PET-MAD-S 1.6 (machine-learned potential) predicts that hexagonal Sr$_{5}$Ga$_{5}$Sn (space group P$\bar{6}$m2) has a lowest zone-centre optic mode frequency (negative when imaginary) of 59.46 cm^-1.
r2SCAN gives TiMnIrRu (space group P42/mmc) a second-order elastic constant C$_{13}$ of 174.4 GPa, a second-order elastic constant C$_{33}$ of 347.3 GPa, a second-order elastic constant C$_{44}$ of 136.9 GPa, a largest single-site spin moment (m$_{max}$) of 3.741 μ_B, a Poisson's ratio (Voigt–Reuss–Hill average) of 0.285 and a polycrystalline longitudinal elastic wave velocity v$_{l}$ of 5.709 km s⁻¹.
PBEsol gives tetragonal LaLiIn$_{5}$ (space group P4/mmm) (remark: without LO-TO splitting) a highest optical phonon frequency at Γ of 361 cm^-1.
r2SCAN predicts that orthorhombic Ti$_{5}$VRhNi (space group Pmm2) has a V/N of 14.8 Å3/atom.
AM05 gives cubic double perovskite Ba$_{2}$YNbO$_{6}$ (under biaxial strain of +2.4% in the (001) plane) a total energy per atom referenced to zero strain of 16.42 meV atom⁻¹ and an average of the two in-plane principal stresses (tension taken as positive) of 6.799 GPa.
GLLB-SC gives a sheet of InGaSSe (+0.75% biaxial strain in its plane) a m$_{h}$* (harmonic average over directions) of 0.678 mₑ.
HSE06 gives orthorhombic BeMg$_{2}$SSe$_{2}$ (space group Imm2) a V/N of 21.7 Å3/atom.
MVS predicts that cubic ZrPt$_{2}$In (space group Fm$\bar{3}$m) has a calculated bandgap energy of 0.00 eV.
MS-PBEl predicts that orthorhombic Ir$_{3}$Pd (space group Pmmn) (with the lattice vectors of Co$_{3}$Pd) has a mean density of states in a window of roughly ±0.2 eV centred on E$_{F}$ of 1.107 states/eV per atom.
rSCAN gives ZnSbP (space group P3m1) a mean density of states in a window of roughly ±0.2 eV centred on E$_{F}$ of 0.342 states/eV per atom and an average band velocity magnitude at E$_{F}$ of 9.093 10⁵ m/s.
PBEsol gives tetragonal PtCuAl$_{6}$ (space group P4/mmm) a mean density of states in a window of roughly ±0.2 eV centred on E$_{F}$ of 0.359 states/eV per atom.
PBEsol gives CsTlAg2Br4 (space group I222) a ρ of 5.334 g/cc, a mean nearest-neighbor separation of 2.695 angstrom, a lattice constant a of 7.792 angstrom, a b lattice parameter of 8.205 angstrom, a lattice constant c of 8.498 angstrom and a mean distance d$_{avg}$ of the 2 nearest atoms from the Ag site of 2.470 angstrom.